When CaZrO3 [I4/mcm] is calculated with r2SCAN, the distance to the next valence band is 0.00 eV.
When PmCs₅O₄ [Pmmn] is calculated with r2SCAN+rVV10, the distance to the next valence band is 0.07 eV.
We ran r2SCAN+rVV10 on C₁₈H₁₄N₈ [P1̄] and found that its distance to the next valence band is 0.42 eV.
When TlNa₃F₆ [R3̄] is calculated with r2SCAN, the distance to the next valence band is 0.00 eV.